Simulation summary

| compound | space group | functional | result |
|---|---|---|---|
| TaSeS | P-3m1 | HSE06 | sizes of the largest moments within atomic spheres (Ta) 0.39 μB |
| OsMn2BiO8 | #65 | HSE06 | sizes of the largest moments within atomic spheres (Mn) 3.45 μB; sizes of the largest moments within atomic spheres (Os) 0.40 μB |
| V(PO4)F | P-1 | HSE06 | sizes of the largest moments within atomic spheres (V) 0.81 μB |
| Co2CaO4 | #63 | HSE06 | sizes of the largest moments within atomic spheres (Co) 2.99 μB; sizes of the largest moments within atomic spheres (O) 0.35 μB |
| VPbI4 | #12 | HSE06 | sizes of the largest moments within atomic spheres (V) 2.72 μB |
| MoLa3O7 | #63 | HSE06 | sizes of the largest moments within atomic spheres (Mo) 0.53 μB |
| MnF3·3H2O | #14 | HSE06 | sizes of the largest moments within atomic spheres (Mn) 3.29 μB |
| CoSb2O3Cl2 | #2 | HSE06 | sizes of the largest moments within atomic spheres (Co) 2.57 μB |
| Zr6FeCl15 | #229 | HSE06 | sizes of the largest moments within atomic spheres (Fe) 0.75 μB; sizes of the largest moments within atomic spheres (Zr) 0.13 μB |
| C4H12Co2N2O8P2 | #2 | HSE06 | sizes of the largest moments within atomic spheres (Co) 2.52 μB |
| ReKCsS4 | #11 | HSE06 | sizes of the largest moments within atomic spheres (Re) 0.46 μB |
| CrAl3O6 | #7 | HSE06 | sizes of the largest moments within atomic spheres (Cr) 2.44 μB |